Simulation summary

r²SCAN predicts that Y3SiTe2 [Immm] has a plasma energy of 3.6 eV, a root mean square Fermi speed of 0.64 ×10⁶ m/s, a states of both spins at Fermi level of 0.34 per eV per atom, an electron phonon coupling lambda of 0.24, a transport electron phonon coupling of 0.29 and a phonon energy below which half of the transport coupling lies of 14 meV. r²SCAN+U and HSE06 gives Zn2CoO4 [P4122] (remark: signs depend on the cell's orientation) a piezoelectric stress coefficient (e14) of 0.03 C/m². r²SCAN+rVV10 gives K2PtI4Cl2 [No. 12] a nearest neighbours (Pt–Cl) of 2.35 Å, a nearest neighbours (Pt–I) of 2.68 Å and a nearest neighbours (K–Cl) of 3.18 Å. r²SCAN predicts that YWB4 [No. 55] (at 600 K) has a frequency below which heat is carried (50%) of 94 cm-1 and a frequency below which heat is carried (90%) of 170 cm-1. HSE06 + spin-orbit coupling gives conduction-band electrons in LiSrAs [No. 62] a Seebeck coefficient at 600 K (doping 1e+18 per cm³) of -575 μV/K, a Seebeck coefficient at 600 K (doping 1e+19 per cm³) of -380 μV/K, a Seebeck coefficient at 600 K (doping 1e+20 per cm³) of -208 μV/K and a Seebeck coefficient at 600 K (doping 1e+21 per cm³) of -86 μV/K. r²SCAN gives RbPbIO6 [No. 182] a highest phonon frequency of 686 cm-1, a highest longitudinal phonon frequency at gamma of 686 cm-1, a mean phonon frequency of 340 cm-1, a Debye temperature of the mean phonon frequency of 652 K, a widest phonon gap of 76 cm-1 and a zero point energy of 63.2 meV/atom. r²SCAN+U predicts that MgFeP2O7 [No. 2] has a rms displacement along one axis at 0 K (Mg) of 0.053 Å, a rms displacement along one axis at 0 K (Fe) of 0.045 Å, a rms displacement along one axis at 0 K (P) of 0.040 Å and a rms displacement along one axis at 0 K (O) of 0.058 Å. HSE gives PdP3O9 [No. 2] an electronic permittivity of 2.91, a refractive index of 1.71, a birefringence of 0.161, a reflectance below the gap of 0.068 and an electronic polarisability of 16.9 Å³ per formula unit. r²SCAN gives Ba3Ga3NbSi2O14 [P321] (at 600 K) a cubic forces at classical thermal displacements percent of harmonic of 22, a four phonon percent of heat carrying phonons scattering of 16 and a tunnelling percent of conductivity of 35. r²SCAN predicts that the Ga 2p level in Ca2Ga2O5 [No. 46] (reference: gallium, in space group 64) has a binding energy from the valence band top of 1115.77 eV, a binding energy shift of -0.63 eV, an initial state part of the shift of -2.77 eV and a screening part of the shift of 2.14 eV. r²SCAN gives rorisite (calcium fluorochloride) a static dielectric constant of 9.8. r²SCAN predicts that Ca2WO5 [C2] has an electronic permittivity of 3.42, an ionic permittivity of 5.90, a refractive index of 1.85, a birefringence of 0.092, a reflectance below the gap of 0.089 and an electronic polarisability of 12.8 Å³ per formula unit. r²SCAN predicts that fluorite-type PtAl2 [Fm-3m] has a mean phonon frequency (Pt) of 108 cm-1 and a mean phonon frequency (Al) of 262 cm-1. r²SCAN predicts that CaMg2TeO6 [No. 146] has a highest phonon frequency of 747 cm-1, a highest longitudinal phonon frequency at gamma of 747 cm-1, a mean phonon frequency of 388 cm-1, a Debye temperature of the mean phonon frequency of 745 K, a widest phonon gap of 54 cm-1 and a zero point energy of 72.2 meV/atom. r²SCAN predicts that the Cd 3d core level of MgCd7Te8 [F-43m] (reference: cadmium, in space group 194) has a binding energy from the valence band top of 404.58 eV, a binding energy shift of -0.62 eV, an initial state part of the shift of -1.45 eV and a screening part of the shift of 0.83 eV. r²SCAN+rVV10 predicts that Na3Tl3GeI8 [No. 166] has a rms displacement at 298 K (Na, c) of 0.204 Å, a rms displacement at 298 K (Na, perpendicular to c) of 0.182 Å, a rms displacement at 298 K (Tl, c) of 0.173 Å, a rms displacement at 298 K (Tl, perpendicular to c) of 0.204 Å, a rms displacement at 298 K (Ge, c) of 0.162 Å and a rms displacement at 298 K (Ge, perpendicular to c) of 0.165 Å. r²SCAN predicts that Hf7ZrO16 [No. 1] has a Frohlich binding (hole) of 256 meV and a Frohlich binding (electron) of 279 meV. r²SCAN+rVV10 predicts that MnSbSe2Br [Pnma] has a vibrational free energy (50 K) of 22 meV/atom, a vibrational free energy (100 K) of 15 meV/atom, a vibrational free energy (200 K) of -11 meV/atom, a vibrational free energy (298 K) of -48 meV/atom, a vibrational free energy (600 K) of -208 meV/atom and a vibrational free energy (1000 K) of -479 meV/atom. HSE06 + spin-orbit coupling gives holes in BaZnB2O5 [C2] a highest power factor over relaxation time (300 K) of 18 ×10¹⁰ W/(m K² s), a highest power factor over relaxation time (600 K) of 26 ×10¹⁰ W/(m K² s) and a highest power factor over relaxation time (900 K) of 26 ×10¹⁰ W/(m K² s). HSE06 + spin-orbit coupling gives conduction-band electrons in antimony pentoxide [No. 15] a Seebeck coefficient at 600 K (doping 1e+18 per cm³) of -414 μV/K, a Seebeck coefficient at 600 K (doping 1e+19 per cm³) of -223 μV/K and a Seebeck coefficient at 600 K (doping 1e+20 per cm³) of -76 μV/K. r²SCAN predicts that SmF3 [Pnma] (at 600 K) has a frequency below which heat is carried in 100 nm grains (50%) of 73 cm-1 and a frequency below which heat is carried in 100 nm grains (90%) of 204 cm-1. r²SCAN+rVV10 and HSE06 predicts that C6H12MnN8O2 [No. 15] has a highest polar longitudinal frequency of 3381 cm-1. HSE06 + spin-orbit coupling predicts that p-type carriers in MgZnTeSe [No. 160] has a Seebeck coefficient at 900 K (doping 1e+18 per cm³) of 575 μV/K, a Seebeck coefficient at 900 K (doping 1e+19 per cm³) of 378 μV/K, a Seebeck coefficient at 900 K (doping 1e+20 per cm³) of 190 μV/K and a Seebeck coefficient at 900 K (doping 1e+21 per cm³) of 70 μV/K. r²SCAN + spin-orbit coupling gives p-type carriers in silver hexafluorophosphate [No. 225] (remark: The holes are so heavy that they may hop rather than move in bands, which the calculation assumes) a highest power factor over relaxation time (300 K) of 13 ×10¹⁰ W/(m K² s), a highest power factor over relaxation time (600 K) of 11 ×10¹⁰ W/(m K² s) and a highest power factor over relaxation time (900 K) of 8.5 ×10¹⁰ W/(m K² s).